{"formula": "Cr2TiS4", "sg": "C2/m", "case": "(001) surface, 10.6 Å film", "xc": "r2SCAN+rVV10", "remark": "doubtful", "E_vac − E_F [eV]": 4.81}
{"formula": "PdAu₂Cu₅", "sg": "P4/mmm", "xc": "r²SCAN", "ΔH_f [eV atom⁻¹]": -0.08}